[SCAN] defect chalcopyrite mercury thiogallate: lattice parameter along the a axis = 5.554 Å, cell length c = 10.279 Å [measured: a = 5.507, c = 10.23 Å (defect chalcopyrite, 298 K)]